Calculated properties

Al2BInP4 [P3m1, #156], neutral Al-site vacancy (site 1 of 2), supercell size: 32 atoms; DFT (PBE) (remark: doubtful: the moment doesn't fit the electron count, so bands are partly filled on this k-mesh); net spin moment of the cell: 0.544 μB; largest spin moment on one atom: 0.047 μB